Compound  Symmetry  System  Functional  Remark  Result
Hg₃Be₅S₅Se₃  P3m1  -  PBEsol  -  formation energy -0.55 eV per atom
Cs₂Ag₂SeTe  P6̄m2  -  SCAN  -  calculated Eg 0.18 eV
ordered Zn₀.₅Hg₀.₅Te  P3m1  -3% biaxial strain in the (11-20) plane  M08-SO  -  calculated Eg 2.27 eV
PtGe2  Pnnm  -2% biaxial strain in the (001) plane  HSE06  -  density of electronic states g(E) within roughly 0.2 eV on either side of the Fermi level 0.319 states/eV per atom; E(ε) − E(0) 12.90 meV/atom; mean in-plane normal stress in the tension-positive convention -5.321 GPa
HfNb₅Pd₂  Immm  -  r2SCAN  without LO-TO splitting  ω_max(Γ) 224 1/cm
CuGa₃As₂Se₂  P4̄m2  -  r2SCAN  -  hole conductivity effective mass (directional harmonic mean) 0.134 m_e
Bi₂O₂S  P3̄m1  -  r2SCAN  without LO-TO splitting  ω_max(Γ) 389 1/cm
delafossite YCuO₂  R3̄m  +1% uniaxial strain along [11-20]  r2SCAN  -  cell volume per atom 15.4 Å³/atom